According to r²SCAN, decohesion at a (10-10) layer of manganese atoms substituting for tantalum in TaN (tantalum(III) nitride) [P-6m2, hexagonal] (WC-type, Mn at 2.95 atoms/nm² (1 per 4 primitive cells of the plane), neutral cell, cleavage between planes 1.70 Å apart, N outermost on one fracture face and Ta on the other) (remark: r2SCAN probably overstates the clean faces' magnetism) has an energy per unit area to pull the two half-crystals rigidly apart by 2.2 Å of 5.441 J m⁻² and a rigid separation energy in the large-separation limit of 5.795 J m⁻².
At the r²SCAN level, cleavage on the (100) plane of Si2N2O [Cmc21] (sinoite structure, axes c < b < a, a cut that shares one atomic plane's atoms between the two sides, with O outermost on both sides) (remark: this cut was chosen for its relaxed work, and a flat one may break fewer bonds) shows an energy per unit area to pull the two half-crystals rigidly apart by 0.15 Å of 0.325 J m⁻², an energy per unit area to pull the two half-crystals rigidly apart by 0.3 Å of 1.023 J m⁻², an energy per unit area to pull the two half-crystals rigidly apart by 0.45 Å of 1.836 J m⁻², an energy per unit area to pull the two half-crystals rigidly apart by 0.6 Å of 2.638 J m⁻², an energy per unit area to pull the two half-crystals rigidly apart by 0.8 Å of 3.601 J m⁻² and an energy per unit area to pull the two half-crystals rigidly apart by 1.05 Å of 4.579 J m⁻².
According to r²SCAN, cleavage through a sheet of W on Ir sites in the (111) plane of Ir [Fm-3m] (3.91 W per nm² or 1 per 4 primitive cells of the plane, neutral cell, cut between atomic planes 2.22 Å apart) has an energy per unit area to pull the two half-crystals rigidly apart by 0.25 Å of 0.584 J m⁻², an energy per unit area to pull the two half-crystals rigidly apart by 0.45 Å of 1.438 J m⁻², an energy per unit area to pull the two half-crystals rigidly apart by 0.65 Å of 2.307 J m⁻², an energy per unit area to pull the two half-crystals rigidly apart by 0.9 Å of 3.237 J m⁻², an energy per unit area to pull the two half-crystals rigidly apart by 1.4 Å of 4.448 J m⁻² and an energy per unit area to pull the two half-crystals rigidly apart by 2.2 Å of 5.201 J m⁻².
At the r²SCAN level, decohesion between adjacent (10-10) planes in InP (indium monophosphide) [P6<sub>3</sub>mc, hexagonal] (wurtzite phase, interplanar distance 2.41 Å at the cut, each surface terminated by In and P) shows an energy per unit area to pull the two half-crystals rigidly apart by 1.4 Å of 1.492 J m⁻², an energy per unit area to pull the two half-crystals rigidly apart by 1.9 Å of 1.760 J m⁻², an energy per unit area to pull the two half-crystals rigidly apart by 2.6 Å of 1.924 J m⁻², an energy per unit area to pull the two half-crystals rigidly apart by 3.6 Å of 1.992 J m⁻² and a rigid separation energy in the large-separation limit of 2.019 J m⁻².